When a neutral Cu interstitial in CaMg2S3 (space group Immm) (30-atom cell, from the pure elements) is calculated with SCAN+rVV10 (remark: doubtful: it includes the strain energy of another functional's geometry), the formation energy is 3.40 eV.
We ran HSEsol on a two-dimensional (2D) nanosheet of InSbSe3 (remark: doubtful) and found that its electron affinity χ is 4.42 eV.
We ran HSE06 on tetragonal LaAgCuGe2 (space group I-4m2) and found that its DOS near EF (about ±0.2 eV) is 0.219 states/eV per atom.
We ran LDA+U on the Cl_F defect in rutile NiF2 (1 out of 16) and found that its net μ_spin per cell is 0.000 Bohr magnetons and its maximum site-projected spin moment is 1.833 Bohr magnetons.
We ran HSE06 on the (100) facet of tetragonal CaTi2Ir2 (space group I4/mmm) (6.3 Å thick film) and found that its calculated band gap Eg is 0.00 eV.
When the Si_N defect (site 1 of 4) in monoclinic ordered In0.25Al0.75N (space group P21) (1 out of 16) is calculated with LDA, the net μ_spin per cell is 1 Bohr magnetons and the maximum site-projected spin moment is 0.440 Bohr magnetons.
When the (11-20) facet of hexagonal Ta4SnC2P (space group P-6m2) (6.5 Å thick film) is calculated with r2SCAN, the DOS near EF (about ±0.2 eV) is 0.421 states/eV per atom.
We ran HISS on the (10-10) facet of hexagonal Ti6PtTe2 (space group P-62m) (6.2 Å thick film) and found that its calculated band gap Eg is 0.00 eV.
We ran HISS on trigonal KGaPH (space group P3m1) and found that its K0 is 42 GPa.
When Co4Fe4PdPt3Ni4 (space group C2/m) is calculated with HSE06, the DOS near EF (about ±0.4 eV) is 0.308 states/eV per atom, the spin polarization ratio near the Fermi energy is -39.93 % and the maximum site-projected spin moment is 3.393 Bohr magnetons.
We ran vdW-DF-cx on NaCl-type GaTe and found that its DOS near EF (about ±0.2 eV) is 0.421 states/eV per atom and its mean carrier speed at the Fermi energy is 10.88 10⁵ m/s.
When rhombohedral SrLaAsS (space group R3m) is calculated with SCAN+rVV10, the reciprocal of the direction-averaged inverse hole effective mass is 0.605 m_e.